Calculated properties

hybrid DFT (HSE06) predicts that cubic BAs (+3% uniaxial strain along [001], other dimensions held) has an average nearest-neighbour interatomic distance of 2.087 Å, a minimum first-shell distance around As of 2.087 Å and a maximum first-shell bond length around arsenic of 2.087 Å.
PET-OMat-S (machine-learned potential) gives Sn$_2$Cu (I4/mcm) a formation energy of 0.0 eV atom⁻¹.
DFT (r2SCAN) predicts that TiTaWAl (F$\bar{4}$3m) (remark: without LO-TO splitting) has a highest phonon wavenumber at q = 0 (without LO–TO splitting) of 327 cm⁻¹.
DFT-PBEsol gives Sb$_2$SO$_6$ (C2/c) (-2.25% biaxial strain in the (010) plane, other dimensions held) an elastic strain energy of 4.690 meV per atom and a mean biaxial stress (tension positive) of -2.725 GPa.